hexagonal La<sub>2</sub>O<sub>3</sub> (P-3m1), F<sub>O</sub>-Ge<sub>La</sub> pair, in its lowest form at each charge by DFT-HSE06 (remark: not checked against measurements) → min eig(P<sub>ij</sub>), elastic dipole tensor, q = +2, E<sub>F</sub> − E<sub>VBM</sub> = 0 (positive for expansion) -7.4 eV, intermediate principal double-force moment of the defect (elastic dipole, positive = expansive), charge +2, Fermi level at the top of the valence band -4.5 eV, maximum principal elastic dipole, charge +2, E<sub>F</sub> − E<sub>VBM</sub> = 0 (positive for expansion) 6.4 eV
alpha-quartz SiO2 (P3221), Ge on Si's site next to N on O's site, in its lowest form at each charge by DFT-HSE06 (remark: not checked against measurements) → min eig(P<sub>ij</sub>), elastic dipole tensor, q = -1, E<sub>F</sub> − E<sub>VBM</sub> = 0 (positive for expansion) -0.7 eV, intermediate principal double-force moment of the defect (elastic dipole, positive = expansive), charge -1, Fermi level at the top of the valence band 0.2 eV, maximum principal elastic dipole, charge -1, E<sub>F</sub> − E<sub>VBM</sub> = 0 (positive for expansion) 4.5 eV
wurtzite GaN, Ca<sub>Ga</sub>-S<sub>N</sub> pair, in its lowest form at each charge by DFT-r2SCAN (remark: not checked against measurements) → min eig(P<sub>ij</sub>), elastic dipole tensor, q = +1, E<sub>F</sub> − E<sub>VBM</sub> = 0 (positive for expansion) 20.2 eV, intermediate principal double-force moment of the defect (elastic dipole, positive = expansive), charge +1, Fermi level at the top of the valence band 31.0 eV, maximum principal elastic dipole, charge +1, E<sub>F</sub> − E<sub>VBM</sub> = 0 (positive for expansion) 31.7 eV
zincblende BAs, As<sub>B</sub>-V<sub>B</sub> pair, in its lowest form at each charge by DFT-r2SCAN (remark: not checked against measurements) → min eig(P<sub>ij</sub>), elastic dipole tensor, q = -1, E<sub>F</sub> − E<sub>VBM</sub> = 0 (positive for expansion) 6.5 eV, intermediate principal double-force moment of the defect (elastic dipole, positive = expansive), charge -1, Fermi level at the top of the valence band 12.6 eV, maximum principal elastic dipole, charge -1, E<sub>F</sub> − E<sub>VBM</sub> = 0 (positive for expansion) 14.9 eV
rutile GeO<sub>2</sub>, point defect Nb<sub>Ge</sub>, in its lowest form at each charge by DFT-HSE06 (remark: not checked against measurements) → min eig(P<sub>ij</sub>), elastic dipole tensor, q = +1, E<sub>F</sub> − E<sub>VBM</sub> = 0 (positive for expansion) 9.5 eV, intermediate principal double-force moment of the defect (elastic dipole, positive = expansive), charge +1, Fermi level at the top of the valence band 11.3 eV, maximum principal elastic dipole, charge +1, E<sub>F</sub> − E<sub>VBM</sub> = 0 (positive for expansion) 14.6 eV
wurtzite AlN, Si<sub>Al</sub>-Zr<sub>Al</sub> pair, in its lowest form at each charge by DFT-HSE06 (remark: the pair may not be bound; not checked against measurements) → min eig(P<sub>ij</sub>), elastic dipole tensor, q = +2, E<sub>F</sub> − E<sub>VBM</sub> = 0 (positive for expansion) 1.4 eV, intermediate principal double-force moment of the defect (elastic dipole, positive = expansive), charge +2, Fermi level at the top of the valence band 4.0 eV, maximum principal elastic dipole, charge +2, E<sub>F</sub> − E<sub>VBM</sub> = 0 (positive for expansion) 14.3 eV
wurtzite ZnO (P6<sub>3</sub>mc), point defect Ag<sub>Zn</sub>, in its lowest form at each charge by DFT-HSE06 (remark: not checked against measurements) → min eig(P<sub>ij</sub>), elastic dipole tensor, q = +1, E<sub>F</sub> − E<sub>VBM</sub> = 0 (positive for expansion) 4.8 eV, intermediate principal double-force moment of the defect (elastic dipole, positive = expansive), charge +1, Fermi level at the top of the valence band 6.5 eV, maximum principal elastic dipole, charge +1, E<sub>F</sub> − E<sub>VBM</sub> = 0 (positive for expansion) 11.1 eV
monoclinic HfO2 (P21/c), C on O's site next to Sc on Hf's site, in its lowest form at each charge by DD-r²SCAN (remark: the supercell may bias an open shell's anisotropy; not checked against measurements) → min eig(P<sub>ij</sub>), elastic dipole tensor, q = +2, E<sub>F</sub> − E<sub>VBM</sub> = 0 (positive for expansion) -8.9 eV, intermediate principal double-force moment of the defect (elastic dipole, positive = expansive), charge +2, Fermi level at the top of the valence band -0.2 eV, maximum principal elastic dipole, charge +2, E<sub>F</sub> − E<sub>VBM</sub> = 0 (positive for expansion) 3.0 eV
zinc-blende CdTe (F-43m), W on Cd's site, in its lowest form at each charge by DFT-HSE06 (remark: not checked against measurements) → algebraically smallest eigenvalue of P<sub>ij</sub>, the elastic dipole tensor, in the 0 charge state (positive if the crystal expands) -4.1 eV, intermediate eigenvalue of the elastic dipole tensor in charge state 0 (positive for lattice expansion) -0.4 eV, largest eigenvalue of the defect force-dipole tensor at charge 0 (positive when the defect expands the lattice) -0.4 eV
cubic Sc<sub>2</sub>O<sub>3</sub> (Ia-3), F<sub>O</sub>-F<sub>O</sub> pair, in its lowest form at each charge by DFT-HSE06 (remark: the supercell may bias an open shell's anisotropy; not checked against measurements) → min eig(P<sub>ij</sub>), elastic dipole tensor, q = -1, E<sub>F</sub> − E<sub>VBM</sub> = 0 (positive for expansion) 6.7 eV, intermediate principal double-force moment of the defect (elastic dipole, positive = expansive), charge -1, Fermi level at the top of the valence band 7.8 eV, maximum principal elastic dipole, charge -1, E<sub>F</sub> − E<sub>VBM</sub> = 0 (positive for expansion) 11.9 eV
zincblende GaP, point defect Rh<sub>Ga</sub>, in its lowest form at each charge by DFT-HSE06 (remark: the spin is unsure; not checked against measurements) → algebraically smallest eigenvalue of P<sub>ij</sub>, the elastic dipole tensor, in the 0 charge state (positive if the crystal expands) -8.5 eV, intermediate eigenvalue of the elastic dipole tensor in charge state 0 (positive for lattice expansion) -7.9 eV, largest eigenvalue of the defect force-dipole tensor at charge 0 (positive when the defect expands the lattice) 6.1 eV
β-Si3N4 (P63/m), Hf on Si's site next to a vacancy of N, in its lowest form at each charge by DFT-HSE06 (remark: not checked against measurements) → min eig(P<sub>ij</sub>), elastic dipole tensor, q = -1, E<sub>F</sub> − E<sub>VBM</sub> = 0 (positive for expansion) 10.0 eV, intermediate principal double-force moment of the defect (elastic dipole, positive = expansive), charge -1, Fermi level at the top of the valence band 13.0 eV, maximum principal elastic dipole, charge -1, E<sub>F</sub> − E<sub>VBM</sub> = 0 (positive for expansion) 18.4 eV
alpha-Al<sub>2</sub>O<sub>3</sub>, Ge<sub>Al</sub>-V<sub>Al</sub> pair, in its lowest form at each charge by DFT-r2SCAN (remark: not checked against measurements) → min eig(P<sub>ij</sub>), elastic dipole tensor, q = -2, E<sub>F</sub> − E<sub>VBM</sub> = 0 (positive for expansion) 1.1 eV, intermediate principal double-force moment of the defect (elastic dipole, positive = expansive), charge -2, Fermi level at the top of the valence band 11.3 eV, maximum principal elastic dipole, charge -2, E<sub>F</sub> − E<sub>VBM</sub> = 0 (positive for expansion) 11.3 eV
4H-SiC (P6<sub>3</sub>mc), Al<sub>Si</sub>-F<sub>C</sub> pair, in its lowest form at each charge by DFT-r2SCAN (remark: not checked against measurements) → min eig(P<sub>ij</sub>), elastic dipole tensor, q = +2, E<sub>F</sub> − E<sub>VBM</sub> = 0 (positive for expansion) 4.6 eV, intermediate principal double-force moment of the defect (elastic dipole, positive = expansive), charge +2, Fermi level at the top of the valence band 9.7 eV, maximum principal elastic dipole, charge +2, E<sub>F</sub> − E<sub>VBM</sub> = 0 (positive for expansion) 14.1 eV
rutile SnO2 (P42/mnm), Ni on Sn's site, in its lowest form at each charge by DD-r²SCAN (remark: the spin is unsure; the supercell may bias an open shell's anisotropy; not checked against measurements) → min eig(P<sub>ij</sub>), elastic dipole tensor, q = -1, E<sub>F</sub> − E<sub>VBM</sub> = 0 (positive for expansion) -8.0 eV, intermediate principal double-force moment of the defect (elastic dipole, positive = expansive), charge -1, Fermi level at the top of the valence band -6.2 eV, maximum principal elastic dipole, charge -1, E<sub>F</sub> − E<sub>VBM</sub> = 0 (positive for expansion) -5.6 eV
c-Si, Au<sub>Si</sub>-Te<sub>Si</sub> pair, in its lowest form at each charge by DFT-r2SCAN (remark: the spin is unsure) → min eig(P<sub>ij</sub>), elastic dipole tensor, q = +1, E<sub>F</sub> − E<sub>VBM</sub> = 0 (positive for expansion) -0.3 eV, intermediate principal double-force moment of the defect (elastic dipole, positive = expansive), charge +1, Fermi level at the top of the valence band 14.2 eV, maximum principal elastic dipole, charge +1, E<sub>F</sub> − E<sub>VBM</sub> = 0 (positive for expansion) 15.7 eV